Calculated properties

Compound; Case; Functional; Remark; Segregation energy E_seg (zero: solute substituting in bulk RuAl, negative: bound) [eV]
RuAl (CsCl prototype), Σ5 (310)[001] symmetric tilt GB, Sn on Ru site; substituting on the most compressed Ru site, one solute atom per 0.84 nm²; r2SCAN; not checked against measurements; 1.53
S substituting for Al at the coincidence interface of RuAl(110) with N-terminated TiN(111); substituting for Al 1.0 Å from the interface plane, one solute atom per 1.64 nm², matched at 13:21 surface cells, rotated by 11.3°, TiN strained by 1.7% and -1.2%; r2SCAN; "not checked against measurements; an idealized interface, with no sites tried inside the TiN"; -0.17